DFT results

rhombohedral FeCrF₆ (space group R3̄) (start: r²SCAN) was studied in G0W0 from r2SCAN, where its r2SCAN+G0W0 band gap equals 3.71 eV, its smallest same-spin direct gap from G0W0 on top of r²SCAN equals 3.75 eV, its splitting between majority- and minority-spin conduction band minima in r²SCAN-based G0W0 equals 2.32 eV and its energy separation between the spin-up and spin-down valence band maxima in single-shot GW starting from r2SCAN equals 1.66 eV.